Computed values

compound	symmetry	system	functional	remark	HSE06 hole injection barrier from GaAs at the lowest-energy surface [eV]
Ba2CaMoO6	I4/m	(001) surface, against: GaAs	band alignment (HSE06, as a correction to r²SCAN+rVV10)	from the mean of two faces 1.1 eV apart; about 1.1 eV more on a face of like energy	0.53